First-principles data

GGA-PBEsol run on Al2Ni5Zn (Cmmm) finished: energy of formation = -0.49 eV/atom
SCAN run on AlCaCu2 (P6_3/mmc) (remark: doubtful: it includes the strain energy of another functional's geometry) finished: energy of formation = -0.33 eV/atom
HSE run on MoP2 (C2/m) (remark: doubtful: it includes the strain energy of another functional's geometry) finished: energy of formation = -0.57 eV/atom
PBEsol+D3(BJ) run on RbNa2Cu3P2 (R-3m) finished: energy of formation = -0.30 eV/atom
vdW-DF run on BiHg2InSr (C2/m) finished: energy of formation = -0.35 eV/atom
GGA-PBEsol run on Al2As3In2N (P3m1) finished: energy of formation = -0.09 eV/atom
r²SCAN run on Al3GaInSb7Y2 (Cm) finished: energy of formation = -0.36 eV/atom
r²SCAN run on Cr8Ta (I4/mmm) finished: energy of formation = 0.29 eV/atom
r²SCAN run on Ni3Zr5 (P4/mmm) finished: energy of formation = -0.27 eV/atom
r2SCAN+rVV10 run on Al8Ni3Rh3Ru2 (P4/mmm), P4/mmm order with 67% unlike pairs finished: energy of formation = -0.87 eV/atom
MACE-MPA-0 (machine-learned potential) run on Cr4Ta3 (I4/mmm) finished: energy of formation = 0.01 eV/atom
GGA-PBEsol run on CoCuPd2Sn4 (P3m1) finished: energy of formation = -0.30 eV/atom
DFT-LDA run on Ga4SSe3 (P6_3mc) (remark: doubtful: it includes the strain energy of another functional's geometry) finished: energy of formation = -0.58 eV/atom
MS2 run on IrLiO6Sn2 (R3) (remark: doubtful: it includes the strain energy of another functional's geometry) finished: energy of formation = -1.56 eV/atom
GGA-PBEsol run on Ni7RuSi8 (Cm) finished: energy of formation = -0.59 eV/atom
HSE run on CrPdPtRh (P4mm) finished: energy of formation = -0.25 eV/atom
r²SCAN run on NSc2TiZn (P4/mmm) finished: energy of formation = -1.05 eV/atom
GGA-PBEsol run on Al6As5InP2 (Imm2) finished: energy of formation = -0.42 eV/atom
OFR2 run on CoRuNiSi6 (P3m1) finished: energy of formation = -0.38 eV/atom
DFT-LDA run on C6H6O4 (P21) (remark: doubtful: it includes the strain energy of another functional's geometry) finished: energy of formation = -0.55 eV/atom
MACE-MPA-0 (machine-learned potential) run on NbRu2Zn (Fm-3m) finished: energy of formation = -0.25 eV/atom
HSE run on Co3NiSi4Y2 (C222) (remark: doubtful: it includes the strain energy of another functional's geometry) finished: energy of formation = -0.71 eV/atom
PET-OMat-S (machine-learned potential) run on AlCaCu5Ga (Cmcm) finished: energy of formation = -0.06 eV/atom
HSE run on MoAl5 (R-3c) finished: energy of formation = -0.27 eV/atom